First-principles data

| compound | space group | method | vacuum-level shift from one side of a freestanding layer to the other [eV] |
|---|---|---|---|
| ZrSe3 | P21/m | vdW-DF-cx | 0.00 |
| InSbSe | Pm | r²SCAN+rVV10 | 0.51 |